First-principles data

bare (100)-oriented silicon surface with asymmetric dimers in a primitive (2×2) pattern, surface Si atom (bonded to 3 Si, and to Ga of the adsorbate; 0.1 Å below the adsorbate-free surface's top heavy atom) beside reacted GaCl3 (split into Ga (on Si) and 3 × Cl (on Si)), coverage 0.85 per nm² by HSE06 ΔSCF on r²SCAN+rVV10 geometries (remark: its lab check passed, but had no case like this; other products may be lower) → core-level Si 2p3/2 binding energy (from the vacuum level of the adsorbate-free surface, calibrated to one measured line) 103.84 eV, core-level Si 2p3/2 binding-energy shift (relative to the substrate's own line) -0.45 eV
bare (010) surface of NiSi (space group Pnma, b < a and b < c), Si atom (in I2Si; bonded to 2 I, and to 2 Si of the surface) of reacted SiI4 (split into I2Si (on Ni and Si) and 2 × I (on Ni and Si)), coverage 0.89 per nm² by PBEsol ΔSCF on r²SCAN+rVV10 geometries (remark: its lab check passed, but had no case like this; the thin slab distorts; the surface is metastable, as it has a lower form; other products may be lower) → core-level Si 2p3/2 binding energy (from the Fermi level, calibrated to one measured line) 100.26 eV, core-level Si 2p3/2 binding-energy shift (relative to the substrate's own line) 0.49 eV
TMS-functionalized α-cristobalite SiO2(101) with 2.4 O-TMS and 2.4 OH per nm², surface Si atom (bonded to O and 2 C, and to O of the adsorbate; 1.3 Å below the adsorbate-free surface's top heavy atom) beside reacted acetone (turned into C4H9O (with CH3 from the slab, on Si)), coverage 0.61 per nm² by PBEsol ΔSCF on r²SCAN+rVV10 geometries (remark: its lab check passed, but had no case like this; one of several forms of this termination; other products may be lower) → core-level Si 2p3/2 binding energy (from the vacuum level of the adsorbate-free surface, calibrated to one measured line) 105.96 eV, core-level Si 2p3/2 binding-energy shift (relative to the substrate's own line) -1.62 eV
β-Si3N4(0001) surface with 6.0 NH2 and 6.0 NH groups per nm², Si atom (in Cl2Si; bonded to 2 Cl, and to N and Si of the surface) of reacted SiCl2 (turned into Cl2H2NSi (with NH2 from the slab, on Si)), coverage 0.67 per nm² by HSE06 ΔSCF on r²SCAN+rVV10 geometries (remark: its lab check passed, but had no case like this; other products may be lower) → core-level Si 2p3/2 binding energy (from the vacuum level of the adsorbate-free surface, calibrated to one measured line) 105.94 eV, core-level Si 2p3/2 binding-energy shift (relative to the substrate's own line) 1.26 eV
pristine Ru(0001), Si atom (in C4H11OSi; bonded to O and 2 C, and to 2 Ru of the surface) of reacted SiMe3(OEt) (split into C4H11OSi (on Ru) and CH3 (on Ru)), coverage 0.99 per nm² by PBEsol ΔSCF on r²SCAN+rVV10 geometries (remark: its lab check passed, but had no case like this; other products may be lower) → core-level Si 2p3/2 binding energy (from the Fermi level, calibrated to one measured line) 99.90 eV
Si0.5Ge0.5(100), with OH on each dimer's Si and H on its Ge, on alternate sides of the row, surface Si atom (bonded to O, Si and Ge, and to O of the adsorbate; 1.4 Å below the adsorbate-free surface's top heavy atom) beside reacted acetic acid (inserted into a surface Ge-Si bond), coverage 0.82 per nm² by HSE06 ΔSCF on r²SCAN+rVV10 geometries (remark: one random arrangement of the alloy; other products may be lower) → core-level Si 2p3/2 binding energy (from the vacuum level of the adsorbate-free surface, calibrated to one measured line) 105.37 eV, core-level Si 2p3/2 binding-energy shift (relative to the substrate's own line) 1.63 eV
bare, unpassivated (-111) surface of the monoclinic polymorph of ZrO2, Si atom (in Cl4Si2; bonded to 2 Cl and Si, and to O of the surface; one of 2 alike) of reacted Si2Cl6 (split into Cl4Si2 (on O and Zr) and 2 × Cl (on Zr)), coverage 0.75 per nm² by PBEsol ΔSCF on r²SCAN+rVV10 geometries (remark: its lab check passed, but had no case like this; other products may be lower) → core-level Si 2p3/2 binding energy (from the vacuum level of the adsorbate-free surface, calibrated to one measured line) 107.66 eV
bare CoSi2(111), ending in a Si-Co-Si trilayer, surface Si atom (bonded to 3 Co and Si, and to O of the adsorbate; 0.1 Å above the adsorbate-free surface's top heavy atom) beside intact adsorbed Co(CO)3(NO), coverage 0.91 per nm² by r²SCAN ΔSCF on r²SCAN+rVV10 geometries (remark: its lab check passed, but had no case like this; at best metastable, as a reacted form is lower) → core-level Si 2p3/2 binding energy (from the Fermi level, calibrated to one measured line) 99.45 eV, core-level Si 2p3/2 binding-energy shift (relative to the substrate's own line) 0.06 eV, initial-state part of the Si 2p3/2 shift (relative to the substrate's own line) 0.14 eV, final-state (screening) part of the Si 2p3/2 shift (relative to the substrate's own line) -0.08 eV